r2SCAN+rVV10 predicts that initially bare ZrN(100), after adsorbing 7.2 Cl per nm² (0.84 nm² cell) has a broken backbonds per supercell of 0.
r2SCAN+rVV10 predicts that F adsorbed on clean Ir(100), coverage 13.6 nm⁻² (1.18 nm² cell) has a broken backbonds per supercell of 0.
r2SCAN+rVV10 predicts that Si(111)(2×2) + 3.9 I/nm², adsorbed on the bare adatom–rest-atom surface (1.53 nm² cell) (remark: a rebuilt layer, which a real surface needn't reach) has a broken backbonds per supercell of 6.
r2SCAN+rVV10 predicts that a previously adsorbate-free noncrystalline Al₂O₃ surface in which 14.4 oxygen atoms per nm² have been exchanged for sulfur (1.11 nm² cell) (remark: a rebuilt layer, which a real surface needn't reach; one patch of a glass that a learned potential made; the slab may be too thin) has a broken backbonds per supercell of 5.